Computed values

| Compound | Symmetry | Functional | Result |
|---|---|---|---|
| triclinic Na₃H₅Se₄O₁₆ | P1̄ | r2SCAN | first-neighbor distance r(H–O) 1.00 angstrom; first-neighbor distance r(Se–O) 1.61 angstrom; first-neighbor distance r(Na–O) 2.35 angstrom |
| monoclinic cadmium vanadium chloride (CdVCl₄) | C2/m | r²SCAN+U+rVV10 | first-neighbor distance r(V–Cl) 2.50 angstrom; first-neighbor distance r(Cd–Cl) 2.61 angstrom |
| monoclinic rhodium vanadium sulfide (RhV₃S₈) | C2 | r²SCAN+rVV10 | first-neighbor distance r(V–S) 2.19 angstrom; first-neighbor distance r(Rh–S) 2.38 angstrom |
| tetragonal MnPd₅Au₂ intermetallic | I4/mmm | r2SCAN | first-neighbor distance r(Mn–Pd) 2.79 angstrom; first-neighbor distance r(Pd–Au) 2.79 angstrom; smallest palladium–palladium separation d_min 2.79 angstrom |
| Pr5Co19B6 | P6/mmm | r2SCAN | first-neighbor distance r(Co–B) 2.06 angstrom; smallest cobalt–cobalt separation d_min 2.45 angstrom; first-neighbor distance r(Pr–Co) 2.92 angstrom |
| Cs2Cu3ScF12 | C2/m | r2SCAN | first-neighbor distance r(Cu–F) 1.90 angstrom; first-neighbor distance r(Sc–F) 1.98 angstrom; first-neighbor distance r(Cs–F) 3.02 angstrom |
| tetragonal francium molybdenum fluoride (Fr₃MoF₇) | P4/mbm | r²SCAN+U | first-neighbor distance r(Mo–F) 1.94 angstrom; first-neighbor distance r(Fr–F) 3.04 angstrom |
| monoclinic AgBi₂Se₃F | P2₁/m | r2SCAN | first-neighbor distance r(Bi–F) 2.38 angstrom; first-neighbor distance r(Ag–Se) 2.84 angstrom; first-neighbor distance r(Bi–Se) 2.88 angstrom |
| tetragonal sodium silver fluoride (NaAg₂F₄) | I4₁/amd | r2SCAN | first-neighbor distance r(Ag–F) 2.23 angstrom; first-neighbor distance r(Na–F) 2.23 angstrom |
| C16H14O4S | P-1 | r²SCAN+rVV10 | first-neighbor distance r(H–O) 0.98 angstrom; first-neighbor distance r(C–H) 1.08 angstrom; first-neighbor distance r(C–O) 1.21 angstrom; smallest carbon–carbon separation d_min 1.38 angstrom; first-neighbor distance r(C–S) 1.71 angstrom |
| orthorhombic Gd₃BiO₄Br₄ | Amm2 | r²SCAN+rVV10 | first-neighbor distance r(Gd–O) 2.25 angstrom; first-neighbor distance r(Bi–O) 2.26 angstrom; first-neighbor distance r(Gd–Br) 3.10 angstrom |
| tetragonal NaZnPO₄ | I4̄ | r2SCAN | first-neighbor distance r(P–O) 1.54 angstrom; first-neighbor distance r(Zn–O) 1.95 angstrom; first-neighbor distance r(Na–O) 2.31 angstrom |
| orthorhombic MgZrIn intermetallic | Amm2 | r2SCAN | first-neighbor distance r(Mg–In) 2.97 angstrom; first-neighbor distance r(Zr–In) 3.01 angstrom |
| triclinic lithium iron chromium oxide (Li₄FeCrO₆) | P1 | r²SCAN+U | first-neighbor distance r(Cr–O) 1.80 angstrom; first-neighbor distance r(Fe–O) 1.84 angstrom; first-neighbor distance r(Li–O) 1.99 angstrom |
| monoclinic yttrium indium neptunium telluride (Y₂In₃NpTe₆) | C2/m | r²SCAN+rVV10 | first-neighbor distance r(Y–Te) 3.09 angstrom; first-neighbor distance r(Np–Te) 3.15 angstrom; first-neighbor distance r(In–Te) 3.35 angstrom |
| trigonal strontium manganese niobium oxide (Sr₃Mn₂NbO₉) | P3̄m1 | r²SCAN+U | first-neighbor distance r(Mn–O) 1.93 angstrom; first-neighbor distance r(Nb–O) 1.97 angstrom; first-neighbor distance r(Sr–O) 2.70 angstrom |
| orthorhombic Au₂InBi intermetallic | Pmmn | r2SCAN | smallest gold–gold separation d_min 2.75 angstrom; first-neighbor distance r(Au–In) 2.84 angstrom; first-neighbor distance r(Au–Bi) 2.99 angstrom |
| hexagonal Ti₃N₂S | P6₃/mmc | r2SCAN | first-neighbor distance r(Ti–N) 2.12 angstrom; first-neighbor distance r(Ti–S) 2.46 angstrom |
| rhombohedral strontium silver phosphide (Sr₂AgP) | R3̄m | r²SCAN+rVV10 | first-neighbor distance r(Sr–P) 3.01 angstrom; first-neighbor distance r(Sr–Ag) 3.38 angstrom |
| Ti6Mn5Ga | Immm | r2SCAN | first-neighbor distance r(Ti–Mn) 2.59 angstrom; first-neighbor distance r(Ti–Ga) 2.71 angstrom |
| monoclinic SrCa₂Ni intermetallic | C2/m | r2SCAN | smallest nickel–nickel separation d_min 2.34 angstrom; first-neighbor distance r(Ca–Ni) 2.93 angstrom; first-neighbor distance r(Sr–Ni) 3.76 angstrom |
| monoclinic potassium sodium cerium chloride (KNa₂CeCl₈) | P2/m | r²SCAN+rVV10 | first-neighbor distance r(Ce–Cl) 2.62 angstrom; smallest chlorine–chlorine separation d_min 2.71 angstrom; first-neighbor distance r(Na–Cl) 2.75 angstrom; first-neighbor distance r(K–Cl) 3.12 angstrom |
| triclinic C₁₃H₁₄CuN₄O₂S | P1̄ | r²SCAN+rVV10 | smallest carbon–carbon separation d_min 1.38 angstrom; first-neighbor distance r(C–S) 1.76 angstrom; first-neighbor distance r(Cu–N) 1.89 angstrom |
| orthorhombic Li₂MgSiSe₄ | Pmn2₁ | r2SCAN | first-neighbor distance r(Si–Se) 2.27 angstrom; first-neighbor distance r(Li–Se) 2.51 angstrom; first-neighbor distance r(Mg–Se) 2.56 angstrom |